We ran LAK on a nanosheet of trigonal Sn2GeSe6 (space group #162) (2 layers) and found that its IP is 6.2 eV. We ran PBE+D3(BJ) on a nanosheet of orthorhombic ordered W0.5Mo0.5Se2 (space group #59) (2 layers) and found that its IP is 5.0 eV. We ran PBE on a nanosheet of BiScSb2Te6 (remark: doubtful) and found that its IP is 4.9 eV. We ran PBE0@PBE on monoclinic Al3BP4(010) (space group #8) (3.7 Å film) and found that its IP is 6.6 eV.